SnCu2MgSe4 [P-42m] by PET-OMat-S (machine-learned potential) -> softest optical mode frequency at q = 0 (negative if unstable) 44.30 cm⁻¹, isotropic average of the lattice thermal conductivity tensor at room temperature 4.219 W m-1 K-1, lattice thermal conductivity perpendicular to the c axis at room temperature 4.399 W m-1 K-1, c-axis κ_lat at room temperature 3.860 W m-1 K-1, mean phonon thermal conductivity κ_ph at room temperature, excluding phonon-isotope scattering 4.273 W m-1 K-1
GaNaSSe [I212121] by DFT (PBEsol) -> calculated band gap 2.15 eV
ZrCaN2 [R-3m], (0001) plane strained biaxially by +1%, remaining dimensions unchanged by DFT (r2SCAN) -> E_strain 3.713 meV/atom, ⟨σ_∥⟩ (tension positive) 4.519 GPa
Ga2In2NSb3 [P3m1] by PET-OMAD-S (machine-learned potential) -> formation energy 0.12 eV per atom
AuFrS [Cmcm] by hybrid DFT (HSE06) -> calculated band gap 2.24 eV
SnAg2MgSe4 [I-42m] by SevenNet-l3i5+D3(BJ) (machine-learned potential) -> C44 14.17 GPa, isotropic Poisson ratio (VRH) 0.404, longitudinal sound speed in the polycrystalline material 3.512 km s⁻¹, S-wave velocity of the polycrystalline material 1.411 km s⁻¹, Debye temperature from elastic wave velocities 158.2 K
InCuPdHf [F-43m], +3% isotropic strain within the (110) plane by DFT (r2SCAN) -> volume per atom 17.4 Å3/atom
Mg2LiNaB2N4 [C222] by SevenNet-0 (machine-learned potential) -> formation energy -0.87 eV per atom